Calculated properties

Within DFT (PBE), cubic cesium cadmium antimonide (CsCdSb) (P2₁3) is found to have a magnetic moment per atom of 0.00 μB per atom.
orthorhombic intermetallic SrTmTl₅Pb (Immm) was studied in DFT (r2SCAN), where its mass density equals 10.98 g/cc, its energy relative to competing phases equals 49 meV atom⁻¹ and its Fermi-level density of states equals 0.56 per eV per atom.
Within isotropic Eliashberg theory in r2SCAN, trigonal niobium technetium antimonide (Nb₄TcSb) (P3m1) is found to have a r2SCAN superconducting transition temperature from isotropic Eliashberg theory of 2.1 K.
tetragonal tungsten tin boride (W₄SnB₂) (I4/mcm) was studied in DFT (r2SCAN), where its mass density equals 13.92 g/cc, its energy relative to competing phases equals 624 meV atom⁻¹, its cohesion energy equals 6.39 eV atom⁻¹ and its Fermi-level density of states equals 0.51 per eV per atom.